According to r²SCAN, CdZnSiTe<sub>4</sub> (space group No. 82) (carriers: holes, per-atom: 0.1) has a r2SCAN-calculated critical temperature for superconductivity at a hole doping level of 0.1 per atom of 0.0 K, an anisotropic T<sub>c</sub> at a doping of 0.1 holes per atom (r2SCAN) of 0.0 K, an e-ph coupling parameter for 0.1 doped holes per atom using the r²SCAN functional of 0.34 and a logarithmic average phonon frequency ω<sub>log</sub> at 0.1 holes per atom in r2SCAN of 6.8 meV.

At the r²SCAN level, CuAlSi<sub>2</sub>P<sub>4</sub> (space group No. 121) (carriers: holes, per-atom: 0.1) shows a r2SCAN-calculated critical temperature for superconductivity at a hole doping level of 0.1 per atom of 0.2 K, an anisotropic T<sub>c</sub> at a doping of 0.1 holes per atom (r2SCAN) of 0.3 K, an e-ph coupling parameter for 0.1 doped holes per atom using the r²SCAN functional of 0.34 and a logarithmic average phonon frequency ω<sub>log</sub> at 0.1 holes per atom in r2SCAN of 19.1 meV.

According to r²SCAN, GaS (gallium(II) sulfide) (space group No. 62) (carriers: holes, per-atom: 0.1) has a r2SCAN-calculated critical temperature for superconductivity at a hole doping level of 0.1 per atom of 0.0 K, an anisotropic T<sub>c</sub> at a doping of 0.1 holes per atom (r2SCAN) of 0.0 K, an e-ph coupling parameter for 0.1 doped holes per atom using the r²SCAN functional of 0.24 and a logarithmic average phonon frequency ω<sub>log</sub> at 0.1 holes per atom in r2SCAN of 17.0 meV.

At the r²SCAN level, MgSb<sub>2</sub> (space group No. 98) (carriers: holes, per-atom: 0.1) shows a r2SCAN-calculated critical temperature for superconductivity at a hole doping level of 0.1 per atom of 8.6 K, an anisotropic T<sub>c</sub> at a doping of 0.1 holes per atom (r2SCAN) of 8.8 K, an e-ph coupling parameter for 0.1 doped holes per atom using the r²SCAN functional of 1.25 and a logarithmic average phonon frequency ω<sub>log</sub> at 0.1 holes per atom in r2SCAN of 7.4 meV.

At the r²SCAN level, LiSm<sub>3</sub>SiSe<sub>4</sub>S<sub>3</sub> (space group No. 173) (carriers: holes, per-atom: 0.1) shows a r2SCAN-calculated critical temperature for superconductivity at a hole doping level of 0.1 per atom of 1.2 K, an anisotropic T<sub>c</sub> at a doping of 0.1 holes per atom (r2SCAN) of 1.3 K, an e-ph coupling parameter for 0.1 doped holes per atom using the r²SCAN functional of 0.46 and a logarithmic average phonon frequency ω<sub>log</sub> at 0.1 holes per atom in r2SCAN of 14.1 meV.

According to r²SCAN, cinnabar-type mercuric telluride (carriers: holes, per-atom: 0.1) has a r2SCAN-calculated critical temperature for superconductivity at a hole doping level of 0.1 per atom of 0.0 K, an anisotropic T<sub>c</sub> at a doping of 0.1 holes per atom (r2SCAN) of 0.0 K, an e-ph coupling parameter for 0.1 doped holes per atom using the r²SCAN functional of 0.34 and a logarithmic average phonon frequency ω<sub>log</sub> at 0.1 holes per atom in r2SCAN of 4.8 meV.

According to r²SCAN, InSi4P (space group C2) (carriers: holes, per-atom: 0.1) has a r2SCAN-calculated critical temperature for superconductivity at a hole doping level of 0.1 per atom of 1.7 K, an anisotropic T<sub>c</sub> at a doping of 0.1 holes per atom (r2SCAN) of 1.7 K, an e-ph coupling parameter for 0.1 doped holes per atom using the r²SCAN functional of 0.49 and a logarithmic average phonon frequency ω<sub>log</sub> at 0.1 holes per atom in r2SCAN of 16.2 meV.

At the r²SCAN level, MoTe<sub>2</sub> (molybdenum ditelluride) (space group No. 194) (carriers: holes, per-atom: 0.1) shows a r2SCAN-calculated critical temperature for superconductivity at a hole doping level of 0.1 per atom of 11.2 K, an anisotropic T<sub>c</sub> at a doping of 0.1 holes per atom (r2SCAN) of 12.6 K, an e-ph coupling parameter for 0.1 doped holes per atom using the r²SCAN functional of 1.57 and a logarithmic average phonon frequency ω<sub>log</sub> at 0.1 holes per atom in r2SCAN of 7.5 meV. Measurements on MoTe2 (1T', low-temperature non-centrosymmetric phase, Pmn21) find a superconducting temperature of 0.1 K.

At the r²SCAN level, Mg2GeS3 (space group P-3m1) (carriers: holes, per-atom: 0.1) shows a r2SCAN-calculated critical temperature for superconductivity at a hole doping level of 0.1 per atom of 17.6 K, an anisotropic T<sub>c</sub> at a doping of 0.1 holes per atom (r2SCAN) of 17.9 K, an e-ph coupling parameter for 0.1 doped holes per atom using the r²SCAN functional of 1.33 and a logarithmic average phonon frequency ω<sub>log</sub> at 0.1 holes per atom in r2SCAN of 14.2 meV.

According to r²SCAN, AgGaSi2P4 (space group I-4) (carriers: holes, per-atom: 0.1) has a r2SCAN-calculated critical temperature for superconductivity at a hole doping level of 0.1 per atom of 8.1 K, an anisotropic T<sub>c</sub> at a doping of 0.1 holes per atom (r2SCAN) of 8.3 K, an e-ph coupling parameter for 0.1 doped holes per atom using the r²SCAN functional of 0.85 and a logarithmic average phonon frequency ω<sub>log</sub> at 0.1 holes per atom in r2SCAN of 14.5 meV.

At the r²SCAN level, BeSiP<sub>2</sub> (space group No. 122) (carriers: holes, per-atom: 0.1) shows a r2SCAN-calculated critical temperature for superconductivity at a hole doping level of 0.1 per atom of 3.2 K, an anisotropic T<sub>c</sub> at a doping of 0.1 holes per atom (r2SCAN) of 3.1 K, an e-ph coupling parameter for 0.1 doped holes per atom using the r²SCAN functional of 0.47 and a logarithmic average phonon frequency ω<sub>log</sub> at 0.1 holes per atom in r2SCAN of 34.3 meV.

At the r²SCAN level, MoSe2 (space group P63/mmc) (carriers: holes, per-atom: 0.1) shows a r2SCAN-calculated critical temperature for superconductivity at a hole doping level of 0.1 per atom of 4.2 K, an anisotropic T<sub>c</sub> at a doping of 0.1 holes per atom (r2SCAN) of 5.6 K, an e-ph coupling parameter for 0.1 doped holes per atom using the r²SCAN functional of 0.60 and a logarithmic average phonon frequency ω<sub>log</sub> at 0.1 holes per atom in r2SCAN of 17.3 meV.

According to r²SCAN, CuSc<sub>2</sub>AsS<sub>2</sub> (space group No. 160) (carriers: holes, per-atom: 0.1) has a r2SCAN-calculated critical temperature for superconductivity at a hole doping level of 0.1 per atom of 0.0 K, an anisotropic T<sub>c</sub> at a doping of 0.1 holes per atom (r2SCAN) of 0.0 K, an e-ph coupling parameter for 0.1 doped holes per atom using the r²SCAN functional of 0.19 and a logarithmic average phonon frequency ω<sub>log</sub> at 0.1 holes per atom in r2SCAN of 18.2 meV.

According to r²SCAN, chalcopyrite copper aluminum telluride (carriers: holes, per-atom: 0.1) has a r2SCAN-calculated critical temperature for superconductivity at a hole doping level of 0.1 per atom of 0.0 K, an anisotropic T<sub>c</sub> at a doping of 0.1 holes per atom (r2SCAN) of 0.0 K, an e-ph coupling parameter for 0.1 doped holes per atom using the r²SCAN functional of 0.22 and a logarithmic average phonon frequency ω<sub>log</sub> at 0.1 holes per atom in r2SCAN of 10.4 meV.